Q: What does B1WC give for BaSrLaFeO6 (F-43m) (remark: not the ground state; doubtful: it includes the strain energy of another functional's geometry)?
A: The energy relative to the composition-weighted average of Ba2LaFeO6 and Sr2LaFeO6 in their Fm-3m forms is 1.827 meV/atom.